{"compound": "HfNF", "space_group": "No. 14", "method": "r2SCAN meta-GGA", "total magnetic moment per atom [Bohr magnetons per atom]": 0.00}